At the r2SCAN ΔSCF on r2SCAN+rVV10 geometries level, a Nb atom (in F3Nb; bonded to 3 F, and to 3 O of the surface) of the adsorbed product of the step O-H* + O-NbF4* → (O)2NbF3* + HF (earlier: NbF5 monomer binds at O-H and loses F as HF) on amorphous SiO₂ bearing 4.1 OH groups per square nanometer (coverage 0.69 per nm²) (remark: its lab check passed, but had no case like this; one small patch, and a learned potential made the glass; the surface is metastable, as it has a lower form; its calibration, in a metal, may not carry over; the product may have lower forms; less sure, as electrons probably drifted into a level that the hole pulls down; less sure for a transition metal in a compound) shows a core-level Nb 3d5/2 binding energy (from the vacuum level of the adsorbate-free surface, calibrated to one measured line) of 214.81 eV. At the RPBE ΔSCF on r2SCAN+rVV10 geometries level, a Nb atom (in Cl2Nb; bonded to 2 Cl, and to 4 Mo of the surface) of reacted NbCl5 (split into Cl2Nb (on Mo) and 3 × Cl (on Mo)) on bare Mo(110) (coverage 0.89 per nm²) (remark: its lab check passed, but had no case like this; its calibration, in a metal, may not carry over; other products may be lower; less sure for a transition metal in a compound) shows a core-level Nb 3d5/2 binding energy (from the Fermi level, calibrated to one measured line) of 203.28 eV.